When LaBiCu2O2Te2 (P4mm) (on the lattice of LaYCu2O2Te2) is calculated with PBEsol, the calculated smallest direct gap is 0.288 eV.